| Compound | System | Method | Remark | Result |
|---|---|---|---|---|
| amorphous InGaZnO4 of low density (5.24 g/cm³) | O atom (bonded to 2 In and 2 Zn; 3.54 Å from the defect) at interstitial H (charge -1; as a hydroxyl; nearest metals Zn at 2.4 Å, In at 2.7 Å, Zn at 2.8 Å, In at 2.9 Å and In at 2.9 Å) | DFT-r2SCAN | such values missed their lab check; a learned potential made the glass; it may ionize in a larger cell; metals trap two of the electrons, and in HSE06 such forms are almost never as stable as charge +1; the sign means little, as η is near 1 | ¹⁷O QCC (C_Q) 1.77 MHz; asymmetry ηQ of the quadrupole coupling tensor 0.90 |
| a-In–Ga–Zn–O with cation ratio In:Ga:Zn = 1:3:2 | O atom (bonded to 2 Ga and 1 Zn at 1.85 to 1.93 Å), defect-free, melt-quenched sample 7 | LAK on r2SCAN geometries | such values missed their lab check; a learned potential made the glass | ¹⁷O QCC (C_Q) 5.13 MHz |
| amorphous Ga-Zn oxide (Ga:Zn = 5:1) | O atom (bonded to 3 Ga; 2.81 Å from the defect) at an O vacancy (charge 0; the missing O was bonded to 3 Ga; nearest metals Ga at 1.5 Å, Ga at 1.6 Å, Ga at 2.2 Å, Ga at 3.4 Å and Ga at 3.7 Å) | LAK on r2SCAN geometries | such values missed their lab check; a learned potential made the glass | ¹⁷O QCC (C_Q) 4.13 MHz |
| a-In–Ga–Zn–O with cation ratio In:Ga:Zn = 1:3:6 | O atom (bonded to 1 In and 3 Zn at 1.91 to 2.22 Å), defect-free, melt-quenched sample 1 | LAK on r2SCAN geometries | such values missed their lab check; a learned potential made the glass | ¹⁷O QCC (C_Q) -3.38 MHz |
| a-In–Ga–Zn–O with cation ratio In:Ga:Zn = 4:2:3 | O atom (bonded to 1 In and 2 Ga at 1.84 to 2.23 Å), defect-free, melt-quenched sample 4 | LAK on r2SCAN geometries | such values missed their lab check; a learned potential made the glass; the sign means little, as η is near 1 | ¹⁷O QCC (C_Q) -4.90 MHz |
| amorphous In-Zn oxide (In:Zn = 1:1) | O atom (bonded to 1 In and 3 Zn; 3.69 Å from the defect) at interstitial H (charge +1; as a hydroxyl; nearest metals Zn at 2.4 Å, Zn at 2.6 Å, In at 2.6 Å, In at 2.8 Å and In at 3.0 Å) | HSE06 on r2SCAN geometries | such values missed their lab check; a learned potential made the glass | ¹⁷O QCC (C_Q) -1.87 MHz |
| a-In2O3 | O atom (bonded to 3 In at 2.02 to 2.42 Å), defect-free, melt-quenched sample 2 | HSE06 on r2SCAN geometries | such values missed their lab check; a learned potential made the glass | ¹⁷O QCC (C_Q) 5.30 MHz |
| a-In–Ga–Zn–O with cation ratio In:Ga:Zn = 3:1:2 | O atom (bonded to 2 In and 1 Ga; 3.24 Å from the defect) at an O vacancy holding one H (charge -1; as H on metal; the missing O was bonded to 2 In and 1 Ga; nearest metals In at 2.0 Å, In at 2.3 Å, Ga at 2.4 Å, Ga at 3.0 Å and Zn at 3.5 Å) | LAK on r2SCAN geometries | such values missed their lab check; a learned potential made the glass; metals trap two of the electrons, and in HSE06 such forms are almost never as stable as charge +1 | ¹⁷O QCC (C_Q) 6.06 MHz |
| a-In–Ga–Zn–O with cation ratio In:Ga:Zn = 1:2:1 | O atom (bonded to 1 In, 1 Ga and 1 Zn; 3.40 Å from the defect) at an O vacancy (charge +2; the missing O was bonded to 2 In and 1 Ga; nearest metals In at 2.4 Å, Ga at 2.6 Å, Ga at 2.8 Å, In at 3.0 Å and Ga at 3.2 Å) | DFT-r2SCAN | such values missed their lab check; a learned potential made the glass | ¹⁷O QCC (C_Q) 5.63 MHz; asymmetry ηQ of the quadrupole coupling tensor 0.35 |
| amorphous In-Ga-Zn oxide (In:Ga:Zn = 5:1:6) | O atom (bonded to 4 In; 3.10 Å from the defect) at interstitial H (charge +1; as a hydroxyl; nearest metals Zn at 2.4 Å, Zn at 2.4 Å, In at 2.5 Å, Zn at 2.8 Å and In at 2.9 Å) | DFT-r2SCAN | such values missed their lab check; a learned potential made the glass | ¹⁷O QCC (C_Q) 3.92 MHz; asymmetry ηQ of the quadrupole coupling tensor 0.52 |
| amorphous indium gallium oxide with an atomic In:Ga ratio of 1:1 | O atom (bonded to 4 In; to 3 In without the defect; 2.98 Å from the defect) at an O vacancy holding one H (charge +1; as H on metal; the missing O was bonded to 1 In and 2 Ga; nearest metals Ga at 1.7 Å, In at 2.2 Å, Ga at 2.8 Å, In at 3.4 Å and Ga at 3.6 Å) | HSE06 on r2SCAN geometries | such values missed their lab check; a learned potential made the glass; includes a lasting rearrangement of the glass | ¹⁷O QCC (C_Q) -3.87 MHz |
| a-In–Ga–Zn–O with cation ratio In:Ga:Zn = 3:1:1 | O atom (bonded to 4 In; 3.95 Å from the defect) at interstitial H (charge +1; as a hydroxyl; nearest metals Zn at 2.4 Å, In at 2.6 Å, Ga at 2.7 Å, In at 3.1 Å and In at 3.1 Å) | DFT-r2SCAN | such values missed their lab check; a learned potential made the glass | ¹⁷O QCC (C_Q) -1.82 MHz; asymmetry ηQ of the quadrupole coupling tensor 0.73 |
| amorphous In-Ga-Zn oxide (In:Ga:Zn = 2:1:2) | O atom (neighbours Ga at 1.86 Å (which has 4 O), Zn at 1.95 Å (4 O), Zn at 2.07 Å (2 O), In at 2.43 Å (6 O); 3.3 Å from the defect) at an O vacancy holding one H (charge -1; as H on metal; the missing O was bonded to 2 In and 2 Zn; nearest metals In at 2.2 Å, In at 2.2 Å, Zn at 2.5 Å, Zn at 2.9 Å and Zn at 3.0 Å) | DFT-r2SCAN | such values missed their lab check; a learned potential made the glass; it may ionize in a larger cell; metals trap two of the electrons, and in HSE06 such forms are almost never as stable as charge +1; includes a lasting rearrangement of the glass; the sign means little, as η is near 1 | ¹⁷O QCC (C_Q) -1.84 MHz; asymmetry ηQ of the quadrupole coupling tensor 0.94 |
| amorphous indium gallium oxide with an atomic In:Ga ratio of 3:1 | O atom (bonded to 3 In and 1 Ga; to 2 In and 1 Ga without the defect; 2.39 Å from the defect) at an O vacancy holding two H (charge 0; as two H on metals; the missing O was bonded to 2 In and 2 Ga; nearest metals Ga at 2.1 Å, In at 2.1 Å, Ga at 2.2 Å, In at 2.5 Å and Ga at 3.3 Å) | HSE06 on r2SCAN geometries | such values missed their lab check; a learned potential made the glass | ¹⁷O QCC (C_Q) 2.39 MHz |
| amorphous indium gallium oxide with an atomic In:Ga ratio of 1:2 | O atom (bonded to 2 In and 2 Ga; 3.42 Å from the defect) at an O vacancy holding one H (charge -1; as H on metal; the missing O was bonded to 4 In; nearest metals In at 2.0 Å, In at 2.1 Å, In at 2.2 Å, In at 2.8 Å and Ga at 3.3 Å) | LAK on r2SCAN geometries | such values missed their lab check; a learned potential made the glass; metals trap two of the electrons, and in HSE06 such forms are almost never as stable as charge +1 | ¹⁷O QCC (C_Q) 2.91 MHz |
| amorphous In-Ga-Zn oxide (In:Ga:Zn = 2:1:1) | O atom (bonded to 2 In and 1 Zn; to 3 In and 1 Zn without the defect; 3.81 Å from the defect) at an O vacancy holding one H (charge -1; as H on metal; the missing O was bonded to 4 In; nearest metals In at 1.9 Å, In at 2.4 Å, In at 2.7 Å, In at 2.9 Å and In at 3.5 Å) | DFT-r2SCAN | such values missed their lab check; a learned potential made the glass; it may ionize in a larger cell; metals trap two of the electrons, and in HSE06 such forms are almost never as stable as charge +1; the sign means little, as η is near 1 | ¹⁷O QCC (C_Q) 3.40 MHz; asymmetry ηQ of the quadrupole coupling tensor 0.94 |
| a-In–Ga–Zn–O with cation ratio In:Ga:Zn = 1:1:2 | O atom (bonded to 3 Ga; 2.86 Å from the defect) at an O vacancy (charge +2; the missing O was bonded to 1 In and 2 Ga; nearest metals In at 2.2 Å, Ga at 3.0 Å, Ga at 3.0 Å, Zn at 3.1 Å and Ga at 3.4 Å) | DFT-r2SCAN | such values missed their lab check; a learned potential made the glass | ¹⁷O QCC (C_Q) 5.50 MHz; asymmetry ηQ of the quadrupole coupling tensor 0.19 |
| a-Ga2O3 | O atom (bonded to 3 Ga at 1.83 to 1.97 Å), defect-free, melt-quenched sample 1 | r2SCAN with semicore states | such values missed their lab check; a learned potential made the glass | ¹⁷O QCC (C_Q) 5.46 MHz |
| amorphous indium zinc oxide with an atomic In:Zn ratio of 1:3 | O atom (bonded to 1 In and 3 Zn at 1.97 to 2.22 Å), defect-free, melt-quenched sample 4 | HSE06 on r2SCAN geometries | such values missed their lab check; a learned potential made the glass | ¹⁷O QCC (C_Q) -2.45 MHz |
| amorphous Ga-Zn oxide (Ga:Zn = 1:5) | O atom (bonded to 1 Ga and 2 Zn; 3.83 Å from the defect) at interstitial H (charge -1; as a hydroxyl; nearest metals Zn at 2.4 Å, Zn at 2.4 Å, Zn at 2.4 Å, Ga at 2.9 Å and Zn at 2.9 Å) | HSE06 on r2SCAN geometries | such values missed their lab check; a learned potential made the glass; metals trap two of the electrons, and in HSE06 such forms are almost never as stable as charge +1 | ¹⁷O QCC (C_Q) 4.19 MHz |
| a-In–Ga–Zn–O with cation ratio In:Ga:Zn = 10:1:1 | O atom (bonded to 2 In and 1 Ga; 2.82 Å from the defect) at an O vacancy holding two H (charge +2; as one H on metal and a hydroxyl; the missing O was bonded to 3 In; nearest metals In at 1.8 Å, In at 2.3 Å, In at 2.3 Å, In at 3.2 Å and In at 3.6 Å) | HSE06 on r2SCAN geometries | such values missed their lab check; a learned potential made the glass | ¹⁷O QCC (C_Q) 3.48 MHz |
| a-In–Ga–Zn–O with cation ratio In:Ga:Zn = 2:2:1 | O atom (bonded to 1 In, 1 Ga and 1 Zn; 2.84 Å from the defect) at interstitial H (charge +1; as a hydroxyl; nearest metals Ga at 2.4 Å, In at 2.5 Å, Ga at 2.7 Å, Ga at 2.8 Å and In at 3.2 Å) | HSE06 on r2SCAN geometries | such values missed their lab check; a learned potential made the glass; the sign means little, as η is near 1 | ¹⁷O QCC (C_Q) 5.14 MHz |
| amorphous indium gallium oxide with an atomic In:Ga ratio of 1:5 | O atom (bonded to 1 In and 2 Ga; 2.62 Å from the defect) at an O vacancy holding two H (charge +2; as one H on metal and a hydroxyl; the missing O was bonded to 1 In and 3 Ga; nearest metals Ga at 1.9 Å, Ga at 2.2 Å, Ga at 2.3 Å, In at 2.5 Å and Ga at 3.6 Å) | DFT-r2SCAN | such values missed their lab check; a learned potential made the glass | ¹⁷O QCC (C_Q) 5.80 MHz; asymmetry ηQ of the quadrupole coupling tensor 0.21 |
| amorphous indium zinc oxide with an atomic In:Zn ratio of 1:5 | O atom (bonded to 4 Zn at 1.94 to 2.36 Å), defect-free, melt-quenched sample 1 | r2SCAN with semicore states | such values missed their lab check; a learned potential made the glass | ¹⁷O QCC (C_Q) -2.37 MHz |